Simulation summary

Al₂Si [P4/nmm, no. 129], fixed Mg₂Si cell
functional: vdW-DF3-opt1
density of states within about 0.2 eV of the Fermi energy: 0.525 states/eV per atom

Ti2V2CN3 [Imm2]
functional: OFR2
density of states within about 0.2 eV of the Fermi energy: 0.591 states/eV per atom

CaPd₂Ge₂ [I4/mmm, no. 139]
functional: r2SCAN-L
density of states within about 0.2 eV of the Fermi energy: 0.538 states/eV per atom

HfPt₂Si₂ [I4/mmm, no. 139]
functional: TM
density of states within about 0.2 eV of the Fermi energy: 0.570 states/eV per atom

BaPt₂As [I-42d, no. 122]
functional: LAK
remark: doubtful
density of states within about 0.2 eV of the Fermi energy: 0.273 states/eV per atom

Ca₂CuNi₂ [Immm, no. 71]
functional: r2SCAN+rVV10
density of states within about 0.2 eV of the Fermi energy: 0.472 states/eV per atom

Ti₄MoAl [P4/mmm, no. 123], fixed V₄MoAl cell
functional: r2SCAN+rVV10
density of states within about 0.2 eV of the Fermi energy: 1.046 states/eV per atom

AgHg2GaO4 [I-42m]
functional: PBEsol
density of states within about 0.2 eV of the Fermi energy: 0.313 states/eV per atom

HfTaAl [Ima2]
functional: HSE06
density of states within about 0.2 eV of the Fermi energy: 0.320 states/eV per atom

DyIrSi₃ [I4mm, no. 107]
functional: MVS
remark: doubtful: the cells may be in different spin or electronic states, so their differences needn't come from the stated change
density of states within about 0.2 eV of the Fermi energy: 1.160 states/eV per atom
near-EF spin polarization: -81.21 %
maximum local spin moment: 4.836 μB
experimental value: ordered moment 8.7 μB (for Dy, average moment, incommensurate modulated structure, 161Dy Mossbauer)

LaCu₂Sn₃ [P6/mmm, no. 191]
functional: HSEsol
remark: doubtful
density of states within about 0.2 eV of the Fermi energy: 0.362 states/eV per atom

L12 Pt₃Ge
functional: PBEsol+SOC
density of states within about 0.2 eV of the Fermi energy: 0.394 states/eV per atom

AlZr [P4/nmm, no. 129], fixed MgZr cell
functional: r2SCAN
remark: doubtful: two programs disagree under PBEsol
density of states within about 0.2 eV of the Fermi energy: 0.768 states/eV per atom
direction-averaged Drude plasma frequency: 3.512 eV
intraband plasma frequency ωp (E ∥ ab): 4.146 eV
intraband plasma energy for polarisation parallel to the c axis: 1.620 eV
ρ0λ averaged over transport directions: 17.16 10⁻¹⁶ Ω m²
product of resistivity and electron mean free path along the c direction: 59.58 10⁻¹⁶ Ω m²

SrPbCu₂O₂S₂ [P3m1, no. 156]
functional: LDA
density of states within about 0.2 eV of the Fermi energy: 0.766 states/eV per atom

RbAs [Cmcm, no. 63]
functional: HSE06
density of states within about 0.2 eV of the Fermi energy: 0.379 states/eV per atom
mean Fermi velocity ⟨vF⟩: 4.856 10⁵ m/s

BaIr2Ni [R-3m]
functional: r2SCAN
density of states within about 0.2 eV of the Fermi energy: 0.795 states/eV per atom
mean Fermi velocity ⟨vF⟩: 1.323 10⁵ m/s

cerium dicarbide [I4/mmm, no. 139]
functional: HSE06
density of states within about 0.2 eV of the Fermi energy: 0.529 states/eV per atom
mean Fermi velocity ⟨vF⟩: 4.341 10⁵ m/s

Sc4ZrO4 [I4/m], on the lattice of Sc4ZrN4
functional: HSE06
density of states within about 0.2 eV of the Fermi energy: 0.385 states/eV per atom

Ti₃In [I4/mmm, no. 139], under uniaxial strain of +2% in the [001] direction
functional: HSE06
density of states within about 0.2 eV of the Fermi energy: 0.536 states/eV per atom
mean Fermi velocity ⟨vF⟩: 4.066 10⁵ m/s
energy relative to the unstrained structure: 3.891 meV per atom
uniaxial stress (tension positive): 3.640 GPa

LuZrPSe [R3m]
functional: SCAN+rVV10
density of states within about 0.2 eV of the Fermi energy: 0.271 states/eV per atom
mean Fermi velocity ⟨vF⟩: 3.476 10⁵ m/s

Mg₃RhAl₃Si₂ [P-62m, no. 189]
functional: rSCAN
density of states within about 0.2 eV of the Fermi energy: 0.365 states/eV per atom

B2 TiRu [Pm-3m, no. 221]
functional: PBEsol
density of states within about 0.2 eV of the Fermi energy: 0.263 states/eV per atom
mean Fermi velocity ⟨vF⟩: 6.892 10⁵ m/s
polycrystalline shear modulus in the Voigt-Reuss-Hill approximation: 117.2 GPa
aggregate Young's modulus Y (VRH): 301.6 GPa
elastic constant C11: 452.4 GPa
elastic constant C12: 126.4 GPa

W₃Cu₂Al₃ [P3m1, no. 156]
functional: r2SCAN
density of states within about 0.2 eV of the Fermi energy: 0.559 states/eV per atom

ZnCrO₃ [R-3, no. 148]
functional: HSE06
density of states within about 0.2 eV of the Fermi energy: 0.114 states/eV per atom
near-EF spin polarization: 100 %
maximum local spin moment: 2.001 μB